Compound & Symmetry & System & Theory & Result \\
\hline
palladium hafnium oxide (PdHfO3) & R-3, no. 148 & +2% strain applied along the [0001] axis & PET-OMAD-S (machine-learned potential) & V/N 12 Å³ per atom \\
titanium tungsten nitride (TiWN2) & P-6m2, no. 187 & P-6m2-type order, 8% pairs of dissimilar atoms & PBEsol & ΔEf -1.0 eV per atom \\